Calculations on CH7P7O4 (No. 7) with rVV10 yield an E_f of -0.41 eV per atom.

With r2SCAN-L, we obtain for Hf5ScRh4 (No. 123) (remark: doubtful: it includes the strain energy of another functional's geometry) an E_f of -0.64 eV per atom.

Calculations on Fe2Pt5Zn (No. 139) (spins ferromagnetic) with LDA (remark: doubtful: it includes the strain energy of another functional's geometry) yield an E_f of -0.24 eV per atom.

Calculations on CuNi2Se4 (No. 12) with LDA (remark: doubtful: it includes the strain energy of another functional's geometry) yield an E_f of -0.24 eV per atom.

Calculations on Tl2TiFCl4 (No. 123) with PBEsol yield an E_f of -1.63 eV per atom.

Calculations on Ti2MoC2 (P-6m2) with rSCAN (remark: doubtful: it includes the strain energy of another functional's geometry) yield an E_f of -0.62 eV per atom.

Calculations on Bi3S3O2 (I4/mmm) with r2SCAN+D3(BJ) yield an E_f of -0.88 eV per atom.

Calculations on Y3ZrO (Pm-3m) with r²SCAN yield an E_f of -1.18 eV per atom.

With PBEsol, we obtain for MnGeF6 (No. 2) an E_f of -2.41 eV per atom.

Calculations on La2CoPtC (P4/mmm) with PBEsol yield an E_f of -0.50 eV per atom.

Calculations on RuCuZn2 (No. 123) with vdW-DF3-opt2 (remark: doubtful: it includes the strain energy of another functional's geometry) yield an E_f of -0.10 eV per atom.

With MS-B86bl, we obtain for Ba2AuN (No. 166) an E_f of -0.49 eV per atom.

Calculations on Zr3Pt2Ni (No. 11) with HSE06 yield an E_f of -0.98 eV per atom.

Calculations on ordered PtGe0.5Si0.5 (No. 26) with MACE-MPA-0 (machine-learned potential) yield an E_f of -0.57 eV per atom.

With rev-vdW-DF2, we obtain for HfS2O6 (No. 164) an E_f of -2.09 eV per atom.

With r²SCAN, we obtain for Ru3Ge (P63/mmc) an E_f of 0.14 eV per atom.